{"compound": "Si(100)-(2×1), with one H on each dimer atom", "system": "band of the rock of CH3 bonded to O (4 modes per cell) at the reacting site after the step Si-H* + Si(nPr)(OMe)3 → Si-Si(nPr)(OMe)2* + MeOH, 1.2 nm² cell", "method": "r²SCAN+rVV10", "remark": "the product may have lower forms", "harmonic wavenumber of the lowest mode in the band [cm⁻¹]": 1165, "highest harmonic normal-mode frequency within the band [cm⁻¹]": 1196}